According to r2SCAN meta-GGA, vacancy-mediated migration of Au in molybdenum silicide (MoSi₂) (I4/mmm) (on Mo's site, paired with a vacancy of Mo, rich limits set by the pure elements or spontaneous vacancies, ignoring other compounds) (remark: this method missed its lab check; may not be converged with the cell's size; an upper bound; diffusion in real samples may be far faster) has a diffusion activation energy at the equilibrium vacancy concentration under Mo-rich conditions of 9.79 eV and a diffusion activation energy at the equilibrium vacancy concentration under Si-rich conditions of 8.37 eV.